{"formula": "TaScC₂", "sg": "R-3m, no. 166", "xc": "HSE", "density of electronic states g(E) within roughly 0.2 eV on either side of the Fermi level [states/eV per atom]": 0.098}
{"formula": "Ga₄BaSi₃", "sg": "P4/mmm, no. 123", "case": "fixed BaGa₄Al₃ cell", "xc": "r²SCAN", "density of electronic states g(E) within roughly 0.2 eV on either side of the Fermi level [states/eV per atom]": 0.338}